Relaxed structures from a DFT study of C on Si's site next to Hf on Si's site in Si3N4 (P63/m)

They can include metastable forms and reference structures, such as a clean host or a free molecule. Learned potentials proposed many of the starting structures, and made any amorphous part.

A periodic cell (CHfN96Si70, charge -3, net moment 1 μB), relaxed in HSE06:
168
Lattice="0 -13.173 0 11.4082 -6.5865 0 -3.8027 6.5865 11.6245" pbc="T T T"
N 5.873 -12.799 0.604
N 8.64 -15.381 0.716
Si 5.678 -14.482 0.709
Si 10.023 -14.339 0.719
N 1.395 -11.176 0.726
N 8.92 -11.216 0.727
Si -0.183 -10.503 0.717
N 0.006 -8.776 0.723
N 7.614 -8.754 0.738
N 4.821 -8.712 0.735
Si 1.602 -8.094 0.726
Si 9.212 -8.111 0.722
Si 6.233 -7.71 0.734
N 1.389 -6.369 0.724
N 9.025 -6.38 0.72
N 5.149 -4.508 0.726
Hf 3.166 -3.291 0.729
N 1.12 -2.476 0.737
Si 7.33 -10.484 0.752
N 3.991 -14.616 0.9
C 3.716 -13.474 1.616
Si 5.055 -12.164 2.079
Si 5.964 -5.017 2.133
N 10.387 -17.584 2.164
Si 7.851 -15.87 2.19
N 6.325 -15.098 2.203
N 9.96 -13.4 2.173
Si 9.749 -11.672 2.183
Si 2.22 -11.625 2.182
N 3.797 -10.93 2.2
N 6.495 -10.913 2.204
Si 4.035 -9.25 2.186
N 10.062 -8.557 2.169
N 2.437 -8.531 2.185
N 6.191 -6.757 2.182
Si 1.318 -5.455 2.219
Si 8.98 -5.433 2.169
N -0.077 -4.445 2.238
N 7.603 -4.398 2.189
Si 0.236 -2.732 2.157
N 2.497 -13.32 2.332
N 2.643 -4.399 2.362
N 8.66 -15.388 3.647
Si 5.402 -14.664 3.614
Si 10.031 -14.338 3.627
N 1.362 -11.197 3.642
N 8.928 -11.213 3.641
Si -0.216 -10.505 3.616
Si 7.34 -10.477 3.616
N -0.001 -8.793 3.624
N 7.611 -8.756 3.641
N 4.818 -8.719 3.648
Si 1.591 -8.125 3.638
Si 9.211 -8.113 3.617
Si 6.23 -7.713 3.627
N 9.029 -6.385 3.62
N 5.165 -4.618 3.642
N 0.994 -2.185 3.65
N 3.8 -2.213 3.624
N 5.32 -12.951 3.687
N 1.364 -6.417 3.669
Si 3.571 -3.933 3.687
Si 2.398 -1.177 3.675
Si 5.214 -12.006 5.087
Si 2.22 -11.667 5.076
N 3.81 -10.983 5.088
N 6.575 -10.938 5.111
Si 4.018 -9.267 5.082
N 2.427 -8.569 5.093
N -1.421 -6.797 5.069
N 6.201 -6.783 5.095
Si 1.37 -5.441 5.102
Si 8.985 -5.439 5.07
Si -1.613 -5.07 5.08
Si 6.011 -5.061 5.081
N -0.013 -4.402 5.102
N 2.779 -4.427 5.143
N 7.606 -4.4 5.078
Si 0.204 -2.686 5.095
Si 7.813 -2.685 5.082
N -1.379 -1.977 5.085
N 6.227 -1.99 5.082
N 2.37 -0.221 5.131
N -1.02 2.164 5.062
N 8.624 -15.368 6.526
N 5.233 -12.96 6.549
N 1.386 -11.198 6.528
N 8.983 -11.201 6.54
Si -0.203 -10.506 6.501
Si 7.406 -10.485 6.547
N -0.003 -8.788 6.525
N 4.814 -8.752 6.539
Si 1.589 -8.114 6.545
Si 9.2 -8.108 6.536
Si -1.392 -7.747 6.525
Si 6.221 -7.736 6.54
N 9.013 -6.388 6.518
N 5.181 -4.611 6.541
N 3.808 -2.188 6.539
Si 5.404 -1.514 6.533
N 7.607 -8.769 6.556
N 1.418 -6.388 6.552
Si 3.597 -3.903 6.557
N 1.016 -2.186 6.551
Si 2.415 -1.159 6.566
N -1.422 -6.807 7.945
N -1.014 2.154 7.922
Si 5.197 -12.008 7.993
N 3.807 -10.977 7.986
N 6.593 -10.984 7.994
Si 4.007 -9.261 7.988
N 2.416 -8.57 7.997
N 6.178 -6.788 7.992
Si 1.397 -5.427 7.998
Si -1.59 -5.083 8.01
Si 6.012 -5.061 7.994
N 0.01 -4.399 8
N 2.781 -4.371 7.996
N 7.605 -4.403 7.969
Si 0.215 -2.683 8.006
Si 7.828 -2.684 7.992
N -1.366 -1.968 7.983
N 6.243 -1.97 7.983
N 2.39 -0.194 8.001
Si -2.422 1.145 7.974
Si 2.21 1.529 7.993
Si 7.413 -10.489 9.444
N 4.834 -8.776 9.429
Si 6.22 -7.738 9.442
N 1.485 -6.37 9.435
N 5.155 -4.606 9.432
N -2.395 -4.505 9.424
Si 3.605 -3.83 9.425
N 1.022 -2.147 9.446
N 3.836 -2.126 9.417
Si -2.212 -1.545 9.44
Si 5.441 -1.496 9.448
N -2.435 0.168 9.406
N 5.249 0.223 9.443
N 1.366 1.975 9.431
Si -0.233 2.663 9.383
N -2.785 4.375 9.427
N -0.008 -8.793 9.497
N 7.594 -8.772 9.451
Si 1.582 -8.104 9.464
Si -1.414 -7.702 9.479
Si 2.426 -1.121 9.464
N -1.457 -6.711 10.74
N -1.145 2.178 10.705
N 2.766 -4.209 10.839
Si 5.192 -12.013 10.897
N 3.804 -10.992 10.88
N 6.594 -10.989 10.894
Si 4.038 -9.295 10.881
N 2.468 -8.587 10.87
N 6.154 -6.8 10.896
Si 1.489 -5.373 10.868
Si -1.556 -5.111 10.885
Si 5.962 -5.07 10.9
N 0.052 -4.386 10.923
N 7.541 -4.436 10.851
Si 0.234 -2.677 10.913
N -1.36 -1.957 10.897
N 6.268 -1.962 10.905
N 2.386 -0.172 10.909
Si -2.475 1.136 10.852
Si 2.16 1.57 10.94
Si -3.547 3.871 10.916

A periodic cell (CHfN96Si70), relaxed in HSE06:
168
Lattice="0 -13.173 0 11.4082 -6.5865 0 -3.8027 6.5865 11.6245" pbc="T T T"
Si 11.16 -17.059 0.715
N 8.624 -15.364 0.734
N 3.811 -14.825 0.723
Si 5.505 -14.514 0.732
Si 10.009 -14.329 0.738
C 2.882 -13.855 0.722
N 5.395 -12.811 0.733
N 8.929 -11.233 0.739
N 1.361 -11.12 0.717
Si 7.385 -10.456 0.738
N -0.015 -8.768 0.726
N 4.816 -8.722 0.717
N 7.611 -8.749 0.723
Si 1.581 -8.099 0.721
Si 9.21 -8.094 0.719
Si 6.229 -7.706 0.713
N 1.377 -6.377 0.723
N 8.989 -6.372 0.715
N 5.153 -4.55 0.715
Hf 3.228 -3.607 0.717
N 1.14 -2.494 0.721
N 2.486 -13.338 1.953
Si 2.217 -11.584 2.127
Si 0.229 -2.742 2.127
N 10.368 -17.588 2.155
Si 7.82 -15.848 2.191
N 6.252 -15.096 2.173
N 9.968 -13.402 2.201
Si 5.221 -11.943 2.201
Si 9.758 -11.68 2.201
N 3.81 -10.941 2.17
N 6.585 -10.906 2.215
Si 4.017 -9.217 2.176
N 10.061 -8.552 2.153
N 2.416 -8.549 2.183
N 6.184 -6.766 2.171
Si 1.281 -5.496 2.243
Si 8.954 -5.426 2.164
Si 5.971 -5.035 2.152
N -0.077 -4.447 2.234
N 7.583 -4.378 2.188
N 2.641 -4.491 2.407
Si 2.442 -1.18 3.51
Si 5.398 -14.688 3.621
N 5.209 -12.955 3.619
N 1.369 -11.251 3.586
Si -0.223 -10.53 3.6
N -0.008 -8.821 3.636
N 7.619 -8.751 3.639
N 4.821 -8.736 3.635
Si 9.219 -8.097 3.604
Si 6.231 -7.715 3.626
N 9.009 -6.376 3.609
N 1.017 -2.152 3.577
N 3.807 -2.231 3.551
N 8.624 -15.354 3.65
Si 10.032 -14.343 3.661
N 8.95 -11.218 3.664
Si 7.398 -10.458 3.665
Si 1.575 -8.141 3.653
N 1.325 -6.443 3.693
N 5.171 -4.616 3.65
Si 3.57 -3.961 3.707
Si 2.227 -11.674 5.041
Si 0.223 -2.662 5.048
N 2.424 -0.227 4.988
N -1.018 2.152 5.047
Si 5.187 -12.017 5.085
N 3.808 -10.978 5.062
N 6.579 -10.985 5.102
Si 4.019 -9.26 5.086
N 2.423 -8.579 5.101
N -1.4 -6.802 5.123
N 6.2 -6.787 5.092
Si 1.365 -5.447 5.114
Si 8.977 -5.44 5.064
Si -1.588 -5.073 5.102
Si 6.016 -5.064 5.094
N 0.003 -4.382 5.091
N 7.607 -4.387 5.095
Si 7.817 -2.672 5.101
N -1.367 -1.969 5.061
N 6.228 -1.965 5.079
N 2.779 -4.438 5.158
N 5.208 -12.971 6.532
N 1.385 -11.225 6.488
Si -0.202 -10.52 6.483
N 4.817 -8.758 6.543
N 7.606 -8.794 6.538
Si 9.197 -8.118 6.513
Si 6.228 -7.743 6.54
N 8.997 -6.397 6.506
N 1.022 -2.163 6.507
N 3.811 -2.203 6.513
Si 5.4 -1.523 6.541
Si 2.434 -1.158 6.48
N 8.624 -15.338 6.56
N 8.982 -11.23 6.565
Si 7.399 -10.51 6.553
N 0.003 -8.801 6.557
Si 1.59 -8.117 6.554
Si -1.372 -7.749 6.589
N 1.399 -6.394 6.57
N 5.186 -4.614 6.556
Si 3.599 -3.919 6.573
N 2.406 -0.206 7.94
N -1.021 2.143 7.902
Si 5.176 -12.024 7.987
N 3.802 -10.977 7.972
N 6.588 -11.019 7.995
Si 4.011 -9.263 7.995
N 2.419 -8.56 8.014
N 6.197 -6.797 7.997
Si 1.382 -5.431 8.009
Si -1.579 -5.087 8.016
Si 6.02 -5.067 8.006
N 0.003 -4.39 7.999
N 2.773 -4.394 8.013
N 7.612 -4.381 7.999
Si 0.22 -2.67 7.966
Si 7.828 -2.662 8.02
N -1.377 -1.994 7.966
N 6.241 -1.961 7.997
Si -2.437 1.136 7.958
Si 2.214 1.515 7.958
N -1.378 -6.814 8.078
N 4.82 -8.771 9.444
N 7.596 -8.822 9.443
Si 6.227 -7.757 9.445
N 5.149 -4.625 9.442
Si 3.596 -3.87 9.441
N 3.818 -2.163 9.427
N 1.019 -2.148 9.42
Si -2.228 -1.557 9.413
Si 2.43 -1.128 9.418
N -2.478 0.141 9.379
N 5.208 0.212 9.443
N 1.367 1.963 9.403
Si -0.234 2.623 9.353
Si 7.38 -10.53 9.451
N 0.003 -8.821 9.524
Si 1.593 -8.102 9.47
N 1.404 -6.37 9.474
N -2.436 -4.665 9.472
Si 5.418 -1.509 9.456
N -2.786 4.436 9.49
Si -1.361 -7.766 9.558
N -1.163 2.093 10.653
N 7.529 -4.448 10.848
Si -2.523 1.088 10.827
Si 5.151 -12.012 10.891
N 3.779 -10.966 10.88
N 6.565 -11.002 10.898
Si 4.016 -9.263 10.901
N 2.448 -8.511 10.917
N 6.163 -6.815 10.902
Si 1.418 -5.357 10.889
Si 5.955 -5.093 10.901
Si -1.587 -4.998 10.932
N 0.007 -4.354 10.895
N 2.781 -4.317 10.887
Si 0.216 -2.63 10.882
N -1.386 -1.963 10.883
N 6.259 -1.965 10.908
N 2.382 -0.182 10.876
Si 2.169 1.549 10.904
Si -3.574 3.844 10.94
N -1.316 -6.752 11.113

A periodic cell (CHfN96Si70, charge +1, net moment 1 μB), relaxed in HSE06:
168
Lattice="0 -13.173 0 11.4082 -6.5865 0 -3.8027 6.5865 11.6245" pbc="T T T"
N 3.908 -2.262 0.61
N 8.668 -15.369 0.733
Si 5.459 -14.68 0.707
Si 10.019 -14.281 0.717
N 5.202 -12.967 0.729
N 8.982 -11.193 0.716
Si 7.389 -10.517 0.719
N 4.822 -8.781 0.731
N 7.601 -8.806 0.732
N -0.019 -8.721 0.727
Si 1.59 -8.1 0.735
Si 9.177 -8.111 0.742
Si 6.229 -7.764 0.734
N 1.408 -6.375 0.729
N 9.024 -6.388 0.742
N 5.202 -4.712 0.714
Si 3.645 -3.969 0.699
Si 11.134 -17 0.759
N 1.352 -10.983 0.812
N 1.004 -1.935 0.794
C 1.718 -0.751 0.88
N 2.095 -13.383 2.09
N 2.792 -4.396 2.149
N 10.369 -17.564 2.203
Si 7.834 -15.858 2.175
N 6.26 -15.125 2.172
N 9.991 -13.346 2.168
Si 5.181 -12.02 2.178
Si 2.166 -11.577 2.198
Si 9.819 -11.625 2.171
N 3.783 -10.998 2.187
N 6.581 -11.005 2.175
Si 4.007 -9.266 2.185
N 10.018 -8.553 2.196
N 2.434 -8.54 2.187
N 6.208 -6.813 2.187
Si 1.388 -5.418 2.168
Si 8.983 -5.434 2.193
Si 6.024 -5.092 2.179
N 0.014 -4.355 2.151
N 7.604 -4.397 2.179
Si 0.189 -2.649 2.224
N 3.784 -2.168 3.501
N 8.631 -15.351 3.624
Si 5.395 -14.684 3.607
Si 10.021 -14.314 3.604
N 5.185 -12.966 3.625
N 8.985 -11.18 3.62
Si 7.391 -10.498 3.629
N -0.001 -8.764 3.633
N 4.821 -8.778 3.632
N 7.6 -8.785 3.643
Si 1.593 -8.09 3.634
Si 6.22 -7.75 3.638
N 1.408 -6.364 3.621
N 9.018 -6.378 3.646
N 5.176 -4.607 3.62
Si 3.593 -3.904 3.603
Si 2.365 -1.173 3.582
N 1.36 -11.185 3.661
Si -0.229 -10.477 3.655
Si 9.184 -8.102 3.652
N 1 -2.198 3.66
N -1.424 -6.781 5.04
N 2.392 -0.214 5.033
Si 5.178 -12.019 5.084
Si 2.21 -11.656 5.092
N 3.797 -10.981 5.087
N 6.583 -11.003 5.08
Si 4.012 -9.265 5.085
N 2.43 -8.546 5.086
N 6.186 -6.787 5.079
Si 1.38 -5.423 5.076
Si 8.985 -5.424 5.097
Si -1.602 -5.057 5.075
Si 6.011 -5.062 5.077
N -0.006 -4.393 5.09
N 2.783 -4.398 5.063
N 7.602 -4.387 5.081
Si 0.192 -2.682 5.112
Si 7.814 -2.671 5.072
N -1.38 -1.963 5.098
N 6.217 -1.975 5.061
N -1.022 2.189 5.108
N 8.621 -15.342 6.527
N 5.212 -12.977 6.531
N 8.979 -11.13 6.514
Si 7.382 -10.476 6.53
N 4.841 -8.778 6.526
N 7.598 -8.765 6.543
Si 1.604 -8.096 6.541
Si 9.191 -8.1 6.547
Si -1.383 -7.725 6.486
Si 6.221 -7.731 6.532
N 1.41 -6.372 6.531
N 9.016 -6.376 6.546
N 5.176 -4.625 6.534
Si 3.59 -3.933 6.529
N 1.019 -2.166 6.539
N 3.802 -2.217 6.493
Si 5.389 -1.529 6.52
Si 2.433 -1.168 6.502
N 1.385 -11.216 6.55
Si -0.199 -10.498 6.557
N 0.006 -8.774 6.573
N -1.386 -6.686 7.829
Si 5.204 -12.034 7.991
N 3.825 -10.992 7.987
N 6.606 -11.01 7.993
Si 4.055 -9.28 7.983
N 2.488 -8.527 7.979
N 6.195 -6.793 7.989
Si 1.347 -5.432 7.985
Si 6.019 -5.071 7.985
Si -1.589 -5 7.952
N 2.784 -4.451 7.994
N 0.005 -4.352 8.002
N 7.609 -4.398 7.984
Si 7.798 -2.682 7.972
Si 0.219 -2.644 7.998
N -1.372 -1.958 8.001
N 6.217 -1.98 7.974
N 2.435 -0.24 7.963
Si -2.417 1.157 7.997
Si 2.247 1.479 7.982
N -0.997 2.159 8.009
N 4.871 -8.795 9.435
Si 6.248 -7.742 9.437
N 5.196 -4.605 9.44
Si 3.6 -3.931 9.435
N 3.813 -2.221 9.43
Si 5.397 -1.533 9.438
Si 2.444 -1.173 9.433
N 5.237 0.193 9.448
N 1.42 1.843 9.445
N -2.855 4.387 9.443
Si 7.399 -10.512 9.455
N 7.625 -8.795 9.451
Si 1.698 -8.142 9.454
N 1.253 -6.425 9.459
N -2.414 -4.671 9.481
N 1.026 -2.17 9.453
Si -2.207 -1.51 9.452
N -2.412 0.212 9.453
Si -0.139 2.561 9.459
N 0.201 -8.946 9.563
Hf -1.27 -7.595 9.609
Si 5.206 -12.036 10.906
N 3.83 -10.993 10.9
N 6.598 -10.997 10.918
Si 4.08 -9.284 10.898
N 2.552 -8.487 10.901
N 6.201 -6.767 10.879
Si 1.363 -5.434 10.912
Si 6.029 -5.041 10.895
N -0.023 -4.398 10.921
N 2.779 -4.442 10.881
Si 0.213 -2.668 10.9
Si 7.799 -2.63 10.907
N -1.372 -1.968 10.903
N 6.217 -1.963 10.916
N 2.448 -0.252 10.898
Si -2.42 1.158 10.906
Si 2.26 1.461 10.901
N -0.996 2.132 10.895
Si -1.654 -4.938 11.033
N 7.63 -4.348 10.958
N -1.798 -6.673 11.374

A periodic cell (CHfN96Si70), relaxed in HSE06:
168
Lattice="0 -13.173 0 11.4082 -6.5865 0 -3.8027 6.5865 11.6245" pbc="T T T"
N 3.862 -2.205 0.553
N 8.663 -15.367 0.732
Si 5.364 -14.715 0.693
Si 10.013 -14.283 0.719
N 5.215 -12.964 0.73
N 8.984 -11.193 0.719
Si 7.389 -10.518 0.721
N 4.824 -8.786 0.73
N 7.601 -8.806 0.736
N -0.019 -8.717 0.724
Si 1.591 -8.091 0.731
Si 9.179 -8.11 0.744
Si 6.228 -7.762 0.736
N 1.414 -6.368 0.723
N 9.022 -6.386 0.743
N 5.184 -4.684 0.714
Si 3.638 -3.838 0.679
Si 11.136 -16.998 0.76
N 1.354 -10.978 0.818
N 0.998 -1.933 0.803
C 1.736 -0.758 0.891
N 2.096 -13.383 2.107
N 2.789 -4.372 2.14
N 10.368 -17.565 2.202
Si 7.811 -15.846 2.172
N 6.242 -15.127 2.165
N 9.987 -13.347 2.172
Si 5.184 -12.03 2.173
Si 2.169 -11.584 2.201
Si 9.822 -11.625 2.175
N 3.785 -11 2.19
N 6.583 -11.004 2.179
Si 4.007 -9.27 2.182
N 10.017 -8.555 2.199
N 2.437 -8.536 2.181
N 6.203 -6.806 2.184
Si 1.407 -5.404 2.162
Si 8.974 -5.428 2.192
Si 6.006 -5.077 2.169
N 0.015 -4.356 2.154
N 7.597 -4.392 2.181
Si 0.193 -2.649 2.226
N 8.628 -15.35 3.624
Si 5.39 -14.693 3.602
Si 10.019 -14.316 3.61
N 5.187 -12.968 3.627
N 8.986 -11.181 3.627
Si 7.391 -10.498 3.631
N 0 -8.764 3.62
N 4.826 -8.779 3.626
N 7.599 -8.784 3.645
Si 1.595 -8.087 3.628
Si 6.22 -7.746 3.633
N 1.41 -6.36 3.616
N 9.013 -6.378 3.643
N 5.169 -4.609 3.622
Si 3.585 -3.897 3.598
N 3.781 -2.169 3.578
Si 2.374 -1.177 3.593
N 1.364 -11.181 3.665
Si -0.227 -10.477 3.652
Si 9.184 -8.103 3.652
N 0.998 -2.194 3.665
N 2.388 -0.212 5.044
Si 5.181 -12.025 5.083
Si 2.213 -11.655 5.096
N 3.802 -10.982 5.087
N 6.588 -11.009 5.083
Si 4.019 -9.267 5.08
N 2.442 -8.541 5.075
N -1.424 -6.785 5.051
N 6.188 -6.787 5.077
Si 1.38 -5.426 5.076
Si 8.982 -5.426 5.094
Si -1.601 -5.064 5.083
Si 6.009 -5.06 5.074
N -0.007 -4.395 5.093
N 2.782 -4.404 5.066
N 7.602 -4.386 5.083
Si 0.194 -2.685 5.112
Si 7.816 -2.668 5.077
N -1.379 -1.966 5.098
N 6.222 -1.974 5.065
N -1.02 2.179 5.101
N 8.627 -15.345 6.534
N 5.215 -12.98 6.534
N 8.981 -11.151 6.528
Si -0.198 -10.5 6.55
Si 7.387 -10.486 6.535
N 0.014 -8.781 6.516
N 4.859 -8.789 6.517
N 7.604 -8.774 6.544
Si 1.609 -8.102 6.531
Si 9.194 -8.104 6.547
Si -1.372 -7.73 6.504
Si 6.23 -7.734 6.529
N 1.405 -6.377 6.53
N 9.002 -6.384 6.538
N 5.176 -4.628 6.535
Si 3.587 -3.938 6.53
N 1.021 -2.172 6.542
N 3.804 -2.222 6.516
Si 5.393 -1.534 6.524
Si 2.437 -1.172 6.507
N 1.392 -11.212 6.553
N -1.375 -6.716 7.872
Si 5.205 -12.036 7.993
N 3.829 -10.992 7.985
N 6.608 -11.013 7.998
Si 4.068 -9.28 7.977
N 2.524 -8.506 7.956
N 6.197 -6.795 7.987
Si 1.343 -5.444 7.99
Si 6.021 -5.07 7.985
Si -1.59 -5.029 7.972
N 2.782 -4.459 7.998
N 0.002 -4.362 8.005
N 7.61 -4.397 7.986
Si 0.219 -2.654 8
Si 7.811 -2.679 7.986
N -1.368 -1.956 8
N 6.224 -1.98 7.981
N 2.439 -0.242 7.966
Si -2.42 1.15 7.99
Si 2.25 1.477 7.986
N -0.997 2.13 7.986
N 0.23 -8.976 9.34
N 4.878 -8.801 9.435
N 7.626 -8.794 9.45
Si 1.707 -8.165 9.433
Si 6.247 -7.742 9.439
N 5.197 -4.606 9.441
Si 3.599 -3.932 9.437
N 3.813 -2.221 9.437
Si 5.399 -1.534 9.442
Si 2.444 -1.171 9.439
N 1.42 1.82 9.446
Si -0.134 2.556 9.431
Si 7.4 -10.511 9.459
N 1.249 -6.438 9.464
N -2.416 -4.662 9.489
N 1.027 -2.174 9.453
Si -2.205 -1.508 9.452
N -2.415 0.211 9.451
N 5.236 0.193 9.451
N -2.838 4.388 9.454
Hf -1.197 -7.65 9.663
Si 5.199 -12.03 10.908
N 3.825 -10.991 10.9
N 6.598 -10.997 10.921
Si 4.062 -9.275 10.897
N 2.542 -8.489 10.891
N 6.198 -6.767 10.88
Si 1.365 -5.446 10.919
Si 6.035 -5.04 10.898
N -0.024 -4.404 10.919
N 2.779 -4.44 10.882
Si 0.212 -2.676 10.899
Si 7.808 -2.626 10.913
N -1.37 -1.966 10.902
N 6.219 -1.964 10.919
N 2.446 -0.249 10.905
Si -2.401 1.172 10.9
Si 2.245 1.47 10.914
N -0.993 2.153 10.874
Si -1.657 -4.949 11.039
N 7.633 -4.346 10.96
N -1.807 -6.669 11.388

A periodic cell (CHfN96Si70, charge +1, net moment 1 μB), relaxed in HSE06:
168
Lattice="0 -13.173 0 11.4082 -6.5865 0 -3.8027 6.5865 11.6245" pbc="T T T"
Si 11.16 -17.057 0.714
N 8.623 -15.357 0.731
N 3.794 -14.849 0.722
Si 5.503 -14.517 0.73
Si 10.012 -14.33 0.736
C 2.893 -13.856 0.72
N 5.375 -12.819 0.731
N 8.938 -11.223 0.738
N 1.357 -11.125 0.716
Si 7.381 -10.46 0.737
N -0.013 -8.766 0.725
N 7.605 -8.754 0.722
N 4.813 -8.731 0.718
Si 1.581 -8.102 0.722
Si 9.19 -8.086 0.718
Si 6.222 -7.713 0.713
N 1.383 -6.371 0.724
N 8.993 -6.369 0.715
N 5.202 -4.584 0.715
Hf 3.364 -3.67 0.717
N 1.053 -2.554 0.72
N 2.468 -13.357 1.946
Si 2.209 -11.585 2.127
N 10.372 -17.586 2.155
Si 7.821 -15.845 2.187
N 6.245 -15.104 2.168
N 9.976 -13.397 2.199
Si 5.217 -11.947 2.201
Si 9.75 -11.686 2.198
N 3.804 -10.949 2.168
N 6.588 -10.917 2.211
Si 4.013 -9.224 2.177
N 2.415 -8.549 2.182
N 10.04 -8.536 2.163
N 6.19 -6.778 2.174
Si 1.3 -5.495 2.24
Si 8.963 -5.423 2.166
Si 6 -5.053 2.17
N -0.067 -4.436 2.218
N 7.594 -4.377 2.192
Si 0.163 -2.738 2.207
N 2.648 -4.472 2.393
Si 2.45 -1.181 3.522
N 8.623 -15.347 3.644
Si 5.4 -14.687 3.62
N 5.203 -12.958 3.616
N 1.365 -11.255 3.586
Si -0.223 -10.526 3.602
N -0.007 -8.818 3.634
N 7.612 -8.756 3.642
N 4.818 -8.743 3.634
Si 9.199 -8.085 3.624
Si 6.223 -7.722 3.631
N 9.007 -6.37 3.614
N 5.174 -4.62 3.648
N 3.809 -2.232 3.554
N 1.012 -2.143 3.589
Si 10.033 -14.342 3.661
N 8.958 -11.213 3.659
Si 7.397 -10.463 3.663
Si 1.575 -8.138 3.652
N 1.331 -6.435 3.686
Si 3.576 -3.959 3.711
Si 2.225 -11.673 5.042
N 2.423 -0.227 4.99
N -1.02 2.157 5.049
Si 5.184 -12.017 5.083
N 3.806 -10.978 5.061
N 6.582 -10.991 5.098
Si 4.016 -9.26 5.087
N 2.422 -8.577 5.098
N -1.396 -6.799 5.119
N 6.198 -6.787 5.092
Si 1.366 -5.446 5.114
Si 8.976 -5.433 5.069
Si -1.589 -5.072 5.103
Si 6.017 -5.065 5.098
N 0.002 -4.378 5.08
N 7.605 -4.383 5.099
Si 0.217 -2.658 5.069
Si 7.817 -2.669 5.094
N -1.37 -1.965 5.067
N 6.228 -1.964 5.076
N 2.779 -4.436 5.154
N 5.204 -12.97 6.53
N 1.383 -11.225 6.488
Si -0.202 -10.518 6.483
N 4.817 -8.758 6.541
N 7.605 -8.793 6.539
Si 9.192 -8.114 6.522
Si 6.227 -7.743 6.54
N 8.995 -6.393 6.511
N 1.023 -2.162 6.515
N 3.809 -2.203 6.512
Si 5.396 -1.52 6.533
Si 2.435 -1.157 6.484
N 8.625 -15.333 6.55
N 8.983 -11.227 6.563
Si 7.398 -10.509 6.551
N 0.003 -8.799 6.556
Si 1.59 -8.116 6.552
Si -1.368 -7.746 6.582
N 1.395 -6.392 6.566
N 5.187 -4.613 6.556
Si 3.599 -3.919 6.573
N 2.405 -0.206 7.942
N -1.021 2.148 7.906
Si 5.175 -12.018 7.981
N 3.8 -10.974 7.97
N 6.587 -11.016 7.993
Si 4.011 -9.26 7.993
N 2.42 -8.558 8.01
N 6.199 -6.794 7.996
Si 1.38 -5.431 8.007
Si -1.58 -5.085 8.014
Si 6.019 -5.067 8.004
N 0.002 -4.389 7.996
N 2.775 -4.401 8.013
N 7.611 -4.376 8.011
Si 0.216 -2.67 7.972
Si 7.823 -2.657 7.998
N -1.378 -1.989 7.971
N 6.237 -1.958 7.991
Si -2.436 1.14 7.96
Si 2.215 1.515 7.954
N -1.378 -6.813 8.074
Si -0.226 2.626 9.349
Si 7.38 -10.526 9.448
N 4.818 -8.764 9.444
N 7.596 -8.818 9.443
Si 6.227 -7.756 9.441
N 5.158 -4.619 9.446
Si 3.596 -3.875 9.44
N 1.017 -2.154 9.425
N 3.812 -2.168 9.422
Si -2.228 -1.553 9.417
Si 5.398 -1.497 9.435
Si 2.424 -1.135 9.414
N -2.472 0.15 9.387
N 5.205 0.218 9.438
N 1.371 1.959 9.405
N 0.006 -8.821 9.518
Si 1.596 -8.102 9.464
Si -1.352 -7.766 9.544
N 1.398 -6.372 9.472
N -2.438 -4.668 9.47
N -2.791 4.447 9.477
N -1.155 2.113 10.668
Si -2.501 1.091 10.832
Si 5.161 -12.009 10.888
N 3.791 -10.965 10.876
N 6.569 -11 10.897
Si 4.017 -9.26 10.898
N 2.441 -8.519 10.916
N 6.173 -6.809 10.901
Si 1.415 -5.36 10.886
Si 5.949 -5.098 10.903
Si -1.594 -4.998 10.93
N 0.002 -4.362 10.894
N 7.541 -4.435 10.867
N 2.784 -4.329 10.887
Si 7.769 -2.734 10.859
Si 0.211 -2.636 10.884
N -1.387 -1.962 10.886
N 6.238 -1.948 10.898
N 2.389 -0.193 10.874
Si 2.198 1.532 10.886
N -1.333 -6.77 11.118
